First-principles data

TASK gives CuIr3 (Cmmm, #65) (+2.4% strain applied along the [100] axis) a density of electronic states g(E) within roughly 0.2 eV on either side of the Fermi level of 1.397 states/eV per atom and a Fermi velocity averaged over the Fermi surface of 3.417 10⁵ m/s.
r2SCAN meta-GGA gives Y3IrZn2Al3 (P-62m) a density of electronic states g(E) within roughly 0.2 eV on either side of the Fermi level of 0.800 states/eV per atom.
MS-PBEl predicts that Ti2PtAu (P4/mmm, #123) has a density of electronic states g(E) within roughly 0.2 eV on either side of the Fermi level of 1.052 states/eV per atom and a Fermi velocity averaged over the Fermi surface of 3.916 10⁵ m/s.
DFT (PBEsol) gives RuPtAl2 (P4/mmm, #123) a density of electronic states g(E) within roughly 0.2 eV on either side of the Fermi level of 0.179 states/eV per atom, a Fermi velocity averaged over the Fermi surface of 7.231 10⁵ m/s, a Voigt–Reuss–Hill shear modulus of 117.7 GPa, a VRH Young's modulus of 299.2 GPa, an elastic stiffness constant C11 of 373.3 GPa and an elastic stiffness constant C12 of 137.3 GPa.
MVS gives ZrNi4Ag (F-43m, #216) ((001) biaxial strain, ε = +1.2%) a density of electronic states g(E) within roughly 0.2 eV on either side of the Fermi level of 0.690 states/eV per atom.
r2SCAN meta-GGA predicts that InSi5 (P4/mmm, #123) (at the lattice parameters of InAl5) has a density of electronic states g(E) within roughly 0.2 eV on either side of the Fermi level of 0.431 states/eV per atom, an orientationally averaged unscreened plasma frequency of 11.31 eV, an in-plane Drude plasma frequency of 12.83 eV, a Drude plasma frequency for light polarized along c of 7.391 eV, a ρ_0λ averaged over transport directions of 5.786 10⁻¹⁶ Ω m² and a resistivity–mean free path product in the basal plane of 4.658 10⁻¹⁶ Ω m².
DFT-LDA predicts that LuNi4In (F-43m) has a density of electronic states g(E) within roughly 0.2 eV on either side of the Fermi level of 0.711 states/eV per atom.
HSE06 hybrid DFT predicts that TaTiMo2 (Cmmm, #65) has a density of electronic states g(E) within roughly 0.2 eV on either side of the Fermi level of 0.896 states/eV per atom and a Fermi velocity averaged over the Fermi surface of 4.255 10⁵ m/s.
HSE06 hybrid DFT predicts that Y2BiO2 (I4/mmm) (+1.2% biaxial strain in the (100) plane) has a density of electronic states g(E) within roughly 0.2 eV on either side of the Fermi level of 0.099 states/eV per atom, an elastic strain energy of 1.387 meV/atom and an average of the two in-plane principal stresses (tension taken as positive) of 1.341 GPa.
MS0 gives Ca3MgO (Pm-3m) a density of electronic states g(E) within roughly 0.2 eV on either side of the Fermi level of 0.418 states/eV per atom.
PBEsol+SOC predicts that Ti3FeRh2 (P4/mmm, #123) (remark: doubtful) has a density of electronic states g(E) within roughly 0.2 eV on either side of the Fermi level of 0.910 states/eV per atom.
MS-B86bl predicts that TaNiGe (P63mc) has a density of electronic states g(E) within roughly 0.2 eV on either side of the Fermi level of 0.466 states/eV per atom.